First-principles data

Al<sub>2</sub>PAs (P3m1)
functional: DFT (PBE)
remark: without LO-TO splitting
highest phonon wavenumber at q = 0 (without LO–TO splitting): 404 cm-1

SrPbHf<sub>2</sub>O<sub>6</sub> (P4/mmm)
functional: DFT (PBE)
remark: without LO-TO splitting
highest phonon wavenumber at q = 0 (without LO–TO splitting): 757 cm-1